Crystal	Symmetry	Functional	Remark	Result
In2SbTe	P4/mmm	DFT (PBEsol)	without LO-TO splitting	highest zone-center phonon 139 cm-1
GaAl2NP2	Imm2	DFT (PBEsol)	-	formation energy -0.6 eV/atom